First-principles data

hydrogenated amorphous silicon carbonitride (a-SiCN:H, 39 at.% H, Si36N22C28H54 cell), reaction Si-H + CH3OH → Si-OCH3 + H2 of one molecule with one Si-H bond, at one 1.49 Å bond picked for a low product, with the attacked Si bonded to 1 H, 1 N and 2 C, and the leaving H to 1 Si, with the molecule beside it, before it reacts by r²SCAN+rVV10 (remark: the glass is a bond-switching model) → distance from the attacked Si to the leaving H 1.49 Å, distance from the attacked Si to the molecule's O 4.19 Å, distance from the molecule's O to the transferred H 0.97 Å, distance from the leaving H to the transferred H 2.90 Å